With rSCAN, we obtain for Cr2AlAs (P21) (-1.5% biaxial strain in the (100) plane) (remark: doubtful) a density of states within about 0.2 eV of the Fermi level of 0.571 states/eV per atom, a spin polarisation near the Fermi level of 8.99 % and a largest spin moment on one atom of 2.216 μB.
Calculations on trigonal Ta2TiC3 (P-3m1) (fixed Hf2TiC3 cell) with optB88-vdW yield a density of states within about 0.2 eV of the Fermi level of 0.346 states/eV per atom.
With r²SCAN, we obtain for trigonal PbSi3C3Sn (P3m1) ((0001) plane strained biaxially by +1.6%, remaining dimensions unchanged) (remark: doubtful: the k-mesh, or the interpolation on it, may be too coarse) a density of states within about 0.2 eV of the Fermi level of 0.191 states/eV per atom.
Calculations on tetragonal Zr2AgNi (P4/mmm) with GGA-PBEsol yield a density of states within about 0.2 eV of the Fermi level of 1.067 states/eV per atom, a mean Fermi velocity of 3.952 10⁵ m/s, a shear modulus (Hill average) of 32.21 GPa, a Young's modulus (Hill average) of 88.92 GPa, an elastic constant C11 of 140.7 GPa and an elastic constant C12 of 107.0 GPa.
Calculations on cubic AgCu2Al (F-43m) with WC yield a density of states within about 0.2 eV of the Fermi level of 0.261 states/eV per atom and a mean Fermi velocity of 12.63 10⁵ m/s.
With GGA-PBE, we obtain for hexagonal ZrRuC (P-62m) (biaxial ε∥ = +2.4%, (11-20) plane) a density of states within about 0.2 eV of the Fermi level of 0.479 states/eV per atom and a mean in-plane stress, positive in tension of 9.978 GPa.
Calculations on AuCuSn8 (C222) (-1% uniaxial strain along [100]) with GGA-PBEsol yield a density of states within about 0.2 eV of the Fermi level of 0.448 states/eV per atom, an energy relative to the unstrained cell of 0.569 meV/atom and a uniaxial stress, positive in tension of -0.541 GPa.
With LAK, we obtain for Ge3Sn (Fm-3m) a density of states within about 0.2 eV of the Fermi level of 0.523 states/eV per atom and a mean Fermi velocity of 12.48 10⁵ m/s.
With GGA-PBE, we obtain for PtNi3GeSi3 (Pm) (-1.5% uniaxial strain along [001]) a density of states within about 0.2 eV of the Fermi level of 0.311 states/eV per atom, an energy relative to the unstrained cell of 1.238 meV/atom and a uniaxial stress, positive in tension of -2.089 GPa.
Calculations on monoclinic Co2Au2In3Al3 (Pm) (biaxial ε∥ = -2.4%, (001) plane) with GGA-PBE (remark: doubtful) yield a density of states within about 0.2 eV of the Fermi level of 0.349 states/eV per atom.
With r2SCAN+D4, we obtain for rocksalt lutetium monotelluride (Fm-3m) a density of states within about 0.2 eV of the Fermi level of 0.526 states/eV per atom and a mean Fermi velocity of 8.518 10⁵ m/s.
Calculations on tetragonal Ba2HfRuO6 (P4/mmm) (biaxial ε∥ = +1.6%, (001) plane) with LAK (remark: not the ground state) yield a density of states within about 0.2 eV of the Fermi level of 0.248 states/eV per atom, a spin polarisation near the Fermi level of -74.52 % and a largest spin moment on one atom of 1.601 μB.
Calculations on Hf6NiSb2 (P-62m) (+1% biaxial strain in the (0001) plane, other dimensions held) with GGA-PBEsol yield a density of states within about 0.2 eV of the Fermi level of 0.573 states/eV per atom, an energy relative to the unstrained cell of 3.897 meV/atom and a mean in-plane stress, positive in tension of 3.163 GPa.
Calculations on rhombohedral GaPb (R-3m) (fixed AlPb cell) with GGA-PBE yield a density of states within about 0.2 eV of the Fermi level of 0.447 states/eV per atom and a mean Fermi velocity of 12.29 10⁵ m/s.
Calculations on oP10-iron tetraboride (biaxial ε∥ = -3%, (010) plane) with GGA-PBE yield a density of states within about 0.2 eV of the Fermi level of 0.290 states/eV per atom.
Calculations on rhombohedral InGaSe3 (R32) with r²SCAN yield a density of states within about 0.2 eV of the Fermi level of 0.121 states/eV per atom, a shear modulus (Hill average) of 19.91 GPa, a Young's modulus (Hill average) of 54.58 GPa, an elastic constant C11 of 109.3 GPa, an elastic constant C12 of 66.06 GPa and an elastic constant C13 of 42.99 GPa.